{"compound": "gas-phase reaction CoI → Co + I", "method": "PBE0-D3(BJ)", "remark": "spin-orbit coupling is treated only roughly", "interatomic distance from cobalt to the iodine atom of the leaving ligand in the reactant [Å]": 2.386, "overall Wiberg-Mayer bond order between the leaving ligand and the rest of the complex": 0.86, "relaxed stretching force constant of the bond being broken [N/m]": 164, "q_Bader(LG), reactant (LG = leaving group) [e]": -0.45, "electronic dissociation energy to unrelaxed fragments [kJ/mol]": 277}